| Compound | Case | Method | Remark | Minimum segregation energy over all sites, relative to a substitutional site in bulk Mo (negative if bound) [eV] |
|---|---|---|---|---|
| Sc at a Σ = 13 (510)[001] symmetric tilt GB in body-centred cubic Mo | areal solute density 1/0.76 nm⁻² | DFT (r2SCAN) | this method missed its lab check | -1.06 |